Computed values

[GGA-PBEsol] Cd6HgS3Te4 (space group R3m), neutral vacant Cd site (Vac_{Cd}) (site 1 of 6), 42-atom cell (remark: doubtful): net spin magnetic moment per cell = 0.386 Bohr magnetons, largest single-site spin moment (m_max) = 0.057 Bohr magnetons
[GGA-PBEsol] AlGa3Sb4 (space group Pm), Ni substituting for Al (Ni_{Al}), 1 in 4 (remark: doubtful): net spin magnetic moment per cell = 0.000 Bohr magnetons, largest single-site spin moment (m_max) = 0.000 Bohr magnetons
[r2SCAN meta-GGA] Cs6Fe2O5 (space group Cm), Ba substituting for Cs (Ba_{Cs}) (18-fold site), 1 in 12 (remark: doubtful: the moment doesn't fit the electron count, so bands are partly filled on this k-mesh): net spin magnetic moment per cell = 0.567 Bohr magnetons, largest single-site spin moment (m_max) = 3.270 Bohr magnetons
[TPSSh] tetragonal scheelite BiVO4 (space group I41/a), Ag substituting for V, 1 in 4 (remark: doubtful): net spin magnetic moment per cell = 0.500 Bohr magnetons, largest single-site spin moment (m_max) = 0.087 Bohr magnetons
[HISS] Ni5Si (space group P-62m), Mn substituting for Ni (Mn_{Ni}) (next to 9 Ni and 3 Si), 1 in 30 (remark: doubtful): net spin magnetic moment per cell = 21.72 Bohr magnetons
[r2SCAN+D3(BJ)] O5Ta2 (space group Cmmm), Re substituting for Ta (Re_{Ta}), 1 in 8: net spin magnetic moment per cell = 2 Bohr magnetons
[DFT-LDA] stannite-type Cu2HgSnTe4, vanadium substituting for Sn, 1 in 4 (remark: doubtful): net spin magnetic moment per cell = 0.000 Bohr magnetons, largest single-site spin moment (m_max) = 0.000 Bohr magnetons
[GGA-PBEsol] orthorhombic O5V2 (space group Pmmn), Mg substituting for vanadium (Mg_{V}), 12.5% Mg (remark: doubtful: the cell's symmetry or starting geometry may have kept it from a lower structure): net spin magnetic moment per cell = 3 Bohr magnetons, largest single-site spin moment (m_max) = 1.694 Bohr magnetons
[r2SCAN meta-GGA] Fe3Nb3O11S (space group P1), middle pair (remark: not the ground state; doubtful: the run may have ended in a false, metastable or unconverged electronic or spin state): net spin magnetic moment per cell = 28 Bohr magnetons
[DFT-LDA] AsBiK4Na2 (space group P-6m2), Se substituting for As (Se_{As}), 1 in 4 (remark: doubtful): net spin magnetic moment per cell = 0.001 Bohr magnetons, largest single-site spin moment (m_max) = 0.000 Bohr magnetons
[PBEsol+D3] AgCl6Cs2Lu (space group Fm-3m), neutral vacant Cl site (Vac_{Cl}), 40-atom cell: net spin magnetic moment per cell = 1 Bohr magnetons, largest single-site spin moment (m_max) = 0.476 Bohr magnetons
[r2SCAN meta-GGA] AlAsGa4Sb4 (space group Imm2), neutral Al antisite on the Sb site (Al_{Sb}) (site 1 of 4), 30-atom cell (remark: doubtful: the moment doesn't fit the electron count, so bands are partly filled on this k-mesh): net spin magnetic moment per cell = 0.630 Bohr magnetons, largest single-site spin moment (m_max) = 0.088 Bohr magnetons
[optB88-vdW] AsCs2SbSr2 (space group P4mm), neutral vacant Cs site (Vac_{Cs}) (14-fold site), 24-atom cell (remark: doubtful: the moment doesn't fit the electron count, so bands are partly filled on this k-mesh): net spin magnetic moment per cell = 0.799 Bohr magnetons, largest single-site spin moment (m_max) = 0.048 Bohr magnetons
[GGA-PBEsol] Br3CuK2 (space group Pnma), neutral vacant K site (Vac_{K}) (7-fold site), 48-atom cell: net spin magnetic moment per cell = 1 Bohr magnetons, largest single-site spin moment (m_max) = 0.110 Bohr magnetons
[r2SCAN+rVV10] MnO6SrTe (space group P312), neutral O self-interstitial (O_{i}), 27-atom cell: net spin magnetic moment per cell = 9 Bohr magnetons, largest single-site spin moment (m_max) = 2.637 Bohr magnetons
[DFT-LDA] ClHMnO (space group Cmc21), Zn substituting for Mn (Zn_{Mn}), 1 in 8: net spin magnetic moment per cell = 5 Bohr magnetons, largest single-site spin moment (m_max) = 4.793 Bohr magnetons